Computed values

According to HSE06+SOC, Mg0.875Cd0.125S/zinc selenide, coherently strained to (110)-oriented GaAs has a conduction band discontinuity ΔEc (positive if higher in ZnSe) of -0.354 eV, a valence band discontinuity ΔEv (positive if higher in Mg0.875Cd0.125S) of -1.384 eV, a theoretical bandgap of Mg0.875Cd0.125S of 4.055 eV and a theoretical bandgap of ZnSe of 2.318 eV. At the HSE06+SOC level, AlAs0.875P0.125/AlAs0.875Sb0.125 on GaAs(001) shows a conduction band discontinuity ΔEc (positive if higher in AlAs0.875Sb0.125) of 0.001 eV, a valence band discontinuity ΔEv (positive if higher in AlAs0.875P0.125) of -0.351 eV, a theoretical bandgap of AlAs0.875P0.125 of 1.974 eV and a theoretical bandgap of AlAs0.875Sb0.125 of 1.624 eV. According to HSE06+SOC, AlSb0.375As0.625/GaSb0.8125As0.1875, coherently strained to (001)-oriented AlAs0.4375Sb0.5625 has a conduction band discontinuity ΔEc (positive if higher in GaSb0.8125As0.1875) of -0.130 eV, a valence band discontinuity ΔEv (positive if higher in AlSb0.375As0.625) of -0.723 eV, a theoretical bandgap of AlSb0.375As0.625 of 1.448 eV and a theoretical bandgap of GaSb0.8125As0.1875 of 0.595 eV. According to HSE06+SOC, Al0.875In0.125As/aluminum phosphide, coherently strained to (001)-oriented GaAs has a conduction band discontinuity ΔEc (positive if higher in AlP) of -0.467 eV, a valence band discontinuity ΔEv (positive if higher in Al0.875In0.125As) of 0.484 eV, a theoretical bandgap of Al0.875In0.125As of 1.869 eV and a theoretical bandgap of AlP of 1.886 eV. According to HSE06+SOC, Al0.1875In0.8125P/In0.75Al0.125Ga0.125As0.875P0.125, coherently strained to (001)-oriented InP has a conduction band discontinuity ΔEc (positive if higher in In0.75Al0.125Ga0.125As0.875P0.125) of -0.467 eV, a valence band discontinuity ΔEv (positive if higher in Al0.1875In0.8125P) of -0.435 eV, a theoretical bandgap of Al0.1875In0.8125P of 1.676 eV and a theoretical bandgap of In0.75Al0.125Ga0.125As0.875P0.125 of 0.774 eV. At the HSE06+SOC level, aluminum arsenide/Ga0.375Al0.625As, coherently strained to (001)-oriented GaAs shows a conduction band discontinuity ΔEc (positive if higher in Ga0.375Al0.625As) of 0.208 eV, a valence band discontinuity ΔEv (positive if higher in AlAs) of -0.225 eV, a theoretical bandgap of AlAs of 1.971 eV and a theoretical bandgap of Ga0.375Al0.625As of 1.955 eV. At the HSE06+SOC level, gallium antimonide/In0.1875Al0.4375Ga0.375Sb, coherently strained to (001)-oriented GaSb shows a conduction band discontinuity ΔEc (positive if higher in In0.1875Al0.4375Ga0.375Sb) of 0.343 eV, a valence band discontinuity ΔEv (positive if higher in GaSb) of 0.127 eV, a theoretical bandgap of GaSb of 0.589 eV and a theoretical bandgap of In0.1875Al0.4375Ga0.375Sb of 1.059 eV. According to HSE06+SOC, Al0.625In0.375As/GaSb0.6875As0.3125, coherently strained to (001)-oriented InP has a conduction band discontinuity ΔEc (positive if higher in GaSb0.6875As0.3125) of -0.072 eV, a valence band discontinuity ΔEv (positive if higher in Al0.625In0.375As) of -0.887 eV, a theoretical bandgap of Al0.625In0.375As of 1.611 eV and a theoretical bandgap of GaSb0.6875As0.3125 of 0.652 eV. According to HSE06+SOC, In0.0625Al0.9375As0.9375Sb0.0625/gallium arsenide, coherently strained to (001)-oriented GaAs has a conduction band discontinuity ΔEc (positive if higher in GaAs) of -0.083 eV, a valence band discontinuity ΔEv (positive if higher in In0.0625Al0.9375As0.9375Sb0.0625) of -0.376 eV, a theoretical bandgap of In0.0625Al0.9375As0.9375Sb0.0625 of 1.764 eV and a theoretical bandgap of GaAs of 1.304 eV. At the HSE06+SOC level, InP0.6875As0.3125/In0.8125Al0.1875As0.875P0.125, coherently strained to (001)-oriented InP shows a conduction band discontinuity ΔEc (positive if higher in In0.8125Al0.1875As0.875P0.125) of -0.005 eV, a valence band discontinuity ΔEv (positive if higher in InP0.6875As0.3125) of -0.150 eV, a theoretical bandgap of InP0.6875As0.3125 of 1.020 eV and a theoretical bandgap of In0.8125Al0.1875As0.875P0.125 of 0.865 eV. According to HSE06+SOC, AlP0.25As0.75/Ga0.5625Al0.4375As, coherently strained to (001)-oriented GaAs has a conduction band discontinuity ΔEc (positive if higher in Ga0.5625Al0.4375As) of 0.391 eV, a valence band discontinuity ΔEv (positive if higher in AlP0.25As0.75) of -0.416 eV, a theoretical bandgap of AlP0.25As0.75 of 1.941 eV and a theoretical bandgap of Ga0.5625Al0.4375As of 1.916 eV. According to HSE06+SOC, ZnSe/MgS on ZnSe(001) has a conduction band discontinuity ΔEc (positive if higher in MgS) of 0.579 eV, a valence band discontinuity ΔEv (positive if higher in ZnSe) of 1.637 eV, a theoretical bandgap of ZnSe of 2.323 eV and a theoretical bandgap of MgS of 4.539 eV. According to a dielectric-dependent hybrid+SOC, β-AlGa0.75In0.25O3/β-Ga1.5Al0.5O3, coherently strained to (−201)-oriented β-Ga2O3 has a conduction band discontinuity ΔEc (positive if higher in β-Ga1.5Al0.5O3) of -0.313 eV, a theoretical bandgap of β-AlGa0.75In0.25O3 of 5.746 eV and a theoretical bandgap of β-Ga1.5Al0.5O3 of 5.409 eV. At the HSE06+SOC level, CdTe/Hg0.4375Cd0.5625Te on CdTe(001) shows a conduction band discontinuity ΔEc (positive if higher in Hg0.4375Cd0.5625Te) of -0.526 eV, a valence band discontinuity ΔEv (positive if higher in CdTe) of -0.225 eV, a theoretical bandgap of CdTe of 1.266 eV and a theoretical bandgap of Hg0.4375Cd0.5625Te of 0.516 eV. According to HSE06+SOC, GaP0.125As0.875/Ga0.25In0.75P, coherently strained to (001)-oriented GaAs has a conduction band discontinuity ΔEc (positive if higher in Ga0.25In0.75P) of -0.120 eV, a valence band discontinuity ΔEv (positive if higher in GaP0.125As0.875) of 0.334 eV, a theoretical bandgap of GaP0.125As0.875 of 1.401 eV and a theoretical bandgap of Ga0.25In0.75P of 1.615 eV. According to a dielectric-dependent hybrid+SOC, β-Al0.75Ga1.25O3/β-Ga2O3 on β-Al0.5Ga1.5O3(−201) has a conduction band discontinuity ΔEc (positive if higher in β-Ga2O3) of -0.592 eV, a theoretical bandgap of β-Al0.75Ga1.25O3 of 5.886 eV and a theoretical bandgap of β-Ga2O3 of 5.163 eV.